Q: What does r2SCAN+SOC give for Ag4Au (space group No. 87) (at 10 GPa)?
A: The density of states within about 0.2 eV of the Fermi level is 0.241 states/eV per atom.

Task: estimate the r2SCAN meta-GGA result for ZnScAsO (space group No. 166).
Answer: volume 15.6 Å³ per atom

Task: estimate the r2SCAN+SOC result for WBaS4 (space group No. 88).
Answer: mean electron effective mass 1.43 electron masses

Q: What does r2SCAN meta-GGA give for NaCl2 (space group No. 139) (remark: without LO-TO splitting)?
A: The highest zone-center phonon frequency is 468 cm⁻¹.

Task: estimate the PBEsol+DMFT result for NiLaSr2 (space group No. 99).
Answer: calculated band gap 0.00 eV

Q: What does r2SCAN+rVV10 give for TiNb2Co6Ga3 (space group Immm)?
A: The density of states within about 0.4 eV of the Fermi level is 0.361 states/eV per atom, the spin polarisation near the Fermi level is 67.02 % and the largest spin moment on one atom is 1.059 μB.

Q: What does r2SCAN+D3(BJ) give for BiLi2Rb (space group No. 225)?
A: The hole mass (harmonic mean over directions) is 0.192 m_e.

Q: What does r2SCAN meta-GGA give for CoAsTe (space group No. 31)?
A: The density of states within about 0.2 eV of the Fermi level is 0.213 states/eV per atom, the shear modulus (Hill average) is 82.69 GPa, the Young's modulus (Hill average) is 199.9 GPa, the Poisson's ratio (Hill average) is 0.209, the longitudinal speed of sound in a polycrystal is 5.343 km/s and the transverse speed of sound in a polycrystal is 3.241 km/s.

Q: What does PET-OMat-S (machine-learned potential) give for Au4V3Nb (space group No. 139)?
A: The transverse speed of sound in a polycrystal is 2.009 km/s and the elastic Debye temperature is 265.1 K.

Task: estimate the r2SCAN meta-GGA result for wurtzite Si0.5Ge0.5 (space group No. 186) (at 6 GPa).
Answer: volume 20.0 Å³ per atom

Q: What does PET-OMat-S+D3(BJ) (machine-learned potential) give for SnGe2Si3N8 (space group No. 166)?
A: The formation energy is -0.57 eV per atom.

Q: What does DFT (PBEsol) give for Zn2CdBeS4 (space group No. 160) (+3% biaxial strain in the (0001) plane) (remark: without LO-TO splitting)?
A: The highest zone-center phonon frequency is 595 cm⁻¹.